First-principles data

We ran r²SCAN on Ca1 In6 Mg1 Sc4 in C2/m and found that its mean bond length at the Mg site for 12-fold coordination is 3.199 Å and its mean bond length at the Ca site for 12-fold coordination is 3.229 Å.